Calculated properties

Formula & Case & Functional & Remark & Result \\
\hline
an As vacancy near the interface of Al2O3 on In-terminated InAs(001) & 2.0 Å into the InAs from interface 1, the upper cation-terminated (001) face of InAs against Al2O3, at a site bonded to 4 In, Fermi level at the VBM of InAs, against grey As & r2SCAN & one site in one model; includes a wider rearrangement of the stack; not converged with the cell's size; not checked against measurements & formation energy (charge -3) 5.08 eV \\
Ru(C$_2$H$_4$)Cl$_3$(ads) on RuAl(110) with Al/Ru termination & - & optB88-vdW//rev-vdW-DF2 & the same calculation in rev-vdW-DF2 missed its lab check & formation energy (against Ru(s), CH4(g), HCl(g) and H2(g)) -1.58 eV \\